Computed values

Compound & Case & Functional & Remark & ¹¹⁵In NQCC (C_Q) [MHz] & Quadrupolar asymmetry parameter ηQ \\
\hline
a-InGaZnO (In:Ga:Zn = 2:1:2) & In atom (bonded to 5 O; 2.52 Å from the defect) at an O vacancy holding one H (charge -1; as H on metal; the missing O was bonded to 1 In, 1 Ga and 2 Zn; nearest metals Ga at 1.5 Å, In at 1.9 Å, Zn at 2.2 Å, In at 3.0 Å and In at 3.6 Å) & DFT (r2SCAN) & such values missed their lab check, which had only other elements; a learned potential made the glass; metals trap two of the electrons, and in HSE06 such forms are almost never as stable as charge +1; the sign means little, as η is near 1 & -331 & 0.93 \\